First-principles data

| Compound | Space group | expt. | Method | Remark | ΔEf [eV per atom] |
|---|---|---|---|---|---|
| Rb2AuAgSe2 | C2/m | - | PET-OMAD-S (machine-learned potential) | - | -0.65 |
| ordered LiIn0.5Al0.5SeS | C2 | - | r²SCAN | - | -1.23 |
| YSc2AlInN5 | Cm | - | LDA | doubtful: it includes the strain energy of another functional's geometry | -1.60 |
| Ra4AsP3H4 | R3m | - | HSE06 | doubtful: it includes the strain energy of another functional's geometry | -0.75 |
| Mo2N (dimolybdenum nitride) | P-31m | Mo2N (phase not stated): formation enthalpy = -19.5 kcal/mol (298 K) | LDA | - | -0.59 |
| TiSi3C4 | R3m | - | AM05 | - | -0.14 |
| Ba2RuZnO6 | Fm-3m | - | HSE06 | not the ground state | -1.83 |
| Cs2KOI | P4/mmm | - | HSE06 | - | -1.25 |
| ordered Sr0.5Ca0.5Mg2SiSn | Amm2 | - | PBEsol | - | -0.36 |
| CsAuO2 | C2/m | - | SevenNet-0+D3(BJ) (machine-learned potential) | - | -0.72 |
| MgNiIn | I4mm | - | PBEsol | - | -0.14 |
| ordered Cd0.75Zn0.25S0.5Se0.5 | P3m1 | - | PET-OMat-S (machine-learned potential) | - | -0.65 |
| MgLa2Ag | Fm-3m | - | r²SCAN | - | -0.13 |
| Hf2LiIn | P4/mmm | - | r2SCAN-L | - | 0.10 |
| RbAgZnS2 | C2/c | - | r²SCAN | - | -0.87 |
| TaMoNiPt | Pmmm | - | PET-OMat-S (machine-learned potential) | - | -0.32 |
| TiTaNbRu3 | P3m1 | - | PBEsol | - | -0.40 |
| ordered Mg3In0.5Al0.5 | Amm2 | - | PBEsol | - | -0.02 |
| Ca4GeSe5 | I4 | - | vdW-DF2 | - | -1.78 |
| CdSb2 | I4122 | - | PET-OMAD-S (machine-learned potential) | - | 0.03 |
| Al3BN4 | R3m | - | r2SCAN+rVV10 | - | -1.35 |
| ScCd2 | P6/mmm | - | PET-MAD-S 1.6 (machine-learned potential) | - | -0.28 |
| KLu2NbO6 | C2/m | - | PBEsol | - | -3.05 |
| Al4TiSnO10 | Amm2 | - | BEEF-vdW | - | -2.77 |